Calculated properties

Compound & System & Functional & Remark & Result \\
\hline
reaction Ir(EtCp)(cod)* → Ir(cod)* + (EtCp)* on Ir(211) precovered with 7.7 NH per nm² & 1.82 nm² cell, cod: 1,5-cyclooctadiene & r²SCAN+rVV10//rev-vdW-DF2 & the same calculation in rev-vdW-DF2 missed its lab check on clean surfaces' barriers; an adsorbed state may be short-lived; the saddle has no imaginary mode on a rigid slab; DFT didn't follow the whole path & forward barrier E$_a$,fwd, referenced to the adsorbed reactant 1.18 eV \\
vdW bilayer of In$_2$S$_3$ with α-In$_2$Se$_3$-type layers stacked AbBcA BaCcB and their four-coordinate sides pointing away from each other & biaxially strained by +2%, stacking written from the bottom layer up, anion sites capitalized & DFT-LDA & not checked against measurements & VBM relative to the vacuum level above -5.428 eV; CBM energy referenced to the top-surface vacuum level -4.820 eV \\